{"formula": "Sn2Ge2SSe3", "sg": "Pm", "case": "+3% biaxial strain in the (001) plane", "xc": "HSE06 hybrid DFT", "computed E_gap [eV]": 1.48}
{"formula": "rhombohedral Ta2RuAl3", "sg": "R-3m", "case": "using the Hf2RuAl3 cell parameters", "xc": "HISS", "computed E_gap [eV]": 0.00}